Crystal, Symmetry, Method, Result
BaAgAsSe3, "C2/m, #12", r²SCAN+rVV10, mean Bader atomic volume of silver 22.2 Å3; mean Bader atomic volume of barium 28.1 Å3; mean Bader atomic volume of arsenic 22.3 Å3; mean Bader atomic volume of selenium 31.6 Å3
Sr4SnBi, "P4/mmm, #123", r²SCAN, mean Bader atomic volume of strontium 25.8 Å3; mean Bader atomic volume of tin 77.6 Å3; mean Bader atomic volume of bismuth 73.2 Å3
CsZnScS3, "Cmcm, #63", r²SCAN+rVV10, mean Bader atomic volume of cesium 35.2 Å3; mean Bader atomic volume of zinc 12.3 Å3; mean Bader atomic volume of scandium 10.2 Å3; mean Bader atomic volume of sulfur 29.9 Å3
WCoRuIr, "Pmmm, #47", r²SCAN, mean Bader atomic volume of tungsten 12.8 Å3; mean Bader atomic volume of cobalt 10.4 Å3; mean Bader atomic volume of ruthenium 14.1 Å3; mean Bader atomic volume of iridium 16.5 Å3